hexagonal C5Ta2W3 (P-6m2, hexagonal), v_{Ta}× center, 40-atom cell, from the pure elements / HSE06 (remark: doubtful: it includes the strain energy of another functional's geometry) / ΔEf: 4.9 eV